| formula | system | functional | remark | ⁶⁷Zn isotropic hyperfine parameter A_iso [MHz] | ⁶⁷Zn hyperfine tensor eigenvalue closest to zero [MHz] | intermediate-magnitude principal value of the ⁶⁷Zn hyperfine tensor [MHz] | principal ⁶⁷Zn HFCC (largest in magnitude) [MHz] |
|---|---|---|---|---|---|---|---|
| amorphous InGaZnO₄ | Zn atom (neighbours O at 1.93, 1.95, 1.98 and 2.03 Å; H at 1.80 Å; nearest metal Ga at 2.74 Å; 1.8 Å from the defect) at interstitial H (charge 0; as H on metal; nearest metals Zn at 1.8 Å, Ga at 2.5 Å, Ga at 2.6 Å, Ga at 2.8 Å and Zn at 2.9 Å) | r²SCAN | a learned potential made the glass; the structure isn't a minimum in HSE06; the isotropic part lacks core polarization; this form is never the stable one in HSE06 | -47.5 | -30.7 | -49.5 | -62.3 |
| amorphous ternary oxide containing gallium and zinc in a mole ratio of 1 to 5 | Zn atom (neighbours O at 1.92, 1.97, 2.00 and 2.00 Å; nearest metal Ga at 3.08 Å; 4.64 Å from the defect) at an O vacancy (charge +1; the missing O was bonded to 1 Ga and 2 Zn; nearest metals Ga at 1.8 Å, Zn at 1.9 Å, Zn at 2.6 Å, Zn at 2.8 Å and Zn at 2.9 Å) | r²SCAN | not checked against measurements; a learned potential made the glass; the isotropic part lacks core polarization; this form is never the stable one in HSE06 | 13.4 | 12.6 | 12.9 | 14.8 |
| amorphous In-Ga-Zn-O (In:Ga:Zn = 1:3:6) | Zn atom (neighbours O at 1.96, 2.01, 2.15, 2.20 and 2.41 Å; H at 1.81 Å; nearest metal Zn at 2.82 Å; 1.81 Å from the defect) at interstitial H (charge 0; as H on metal; nearest metals Zn at 1.8 Å, Zn at 1.8 Å, Ga at 2.9 Å, Ga at 2.9 Å and Zn at 3.2 Å) | r²SCAN | a learned potential made the glass; the structure isn't a minimum in HSE06; the isotropic part lacks core polarization; this form is never the stable one in HSE06 | -19.0 | -3.1 | -25.3 | -28.6 |